First-principles data

Experimentally, unstrained SiC (3C, F-43m) has a smallest direct gap of 6.0 eV (298 K). With GFN1-xTB (tight binding), we obtain for 24R-SiC (-1% (0001) biaxial strain) a calculated direct gap E$_g$,dir of 2.830 eV.
Calculations on ScAlN$_2$ (P4/mmm) (+1.6% (100) biaxial strain, out-of-plane dimension fixed) with RPBE yield a calculated direct gap E$_g$,dir of 0.736 eV.
Calculations on CdHgPBr (Pmm2) (uniaxial strain ε = +0.5% along [010]) with HSE06@PBE yield a calculated direct gap E$_g$,dir of 1.878 eV.
With DFT-PBE, we obtain for In$_2$GeSiO$_7$ (Cm) a calculated direct gap E$_g$,dir of 2.329 eV.
Calculations on Cu$_2$InGaO$_4$ (C2/m) (uniaxial strain ε = -2% along [001]) with r2SCANh+D4 yield a calculated direct gap E$_g$,dir of 1.835 eV.
With hybrid DFT (HSE06), we obtain for ScGe$_2$SbTe$_5$ (P3m1) (uniaxially strained by +1.6% along [1$\bar{1}$00], zero transverse strain) a calculated direct gap E$_g$,dir of 0.651 eV.
Experimentally, GeO2 (P3121) has a band gap of 6.6 eV (hexagonal, quartz type). Calculations on quartz-type GeO$_2$ with DFT (LDA) yield a calculated direct gap E$_g$,dir of 3.771 eV.
With HSEsol, we obtain for Al$_5$InGa$_2$Sb$_2$As$_6$ (Pm) (uniaxially strained by +2% along [010], zero transverse strain) a calculated direct gap E$_g$,dir of 1.331 eV.
With hybrid DFT (HSE06), we obtain for a two-dimensional crystal of HfTiO$_6$ a calculated direct gap E$_g$,dir of 3.923 eV.
Calculations on zinc-blende GeC (F-43m) (-1.5% biaxial strain in the (110) plane) with GW (G₀W₀@PBEsol) yield a calculated direct gap E$_g$,dir of 4.568 eV.
In the lab, Cu2O (Pn-3m) shows a band gap of 2.0 eV (0 K). Calculations on Cu2O (Pn-3m) with DFT-PBEsol yield a calculated direct gap E$_g$,dir of 0.550 eV.
Calculations on Mo$_2$SeTe$_3$ (P3m1) (-1.2% (0001) biaxial strain) with GW (G₀W₀@PBEsol) yield a calculated direct gap E$_g$,dir of 1.231 eV.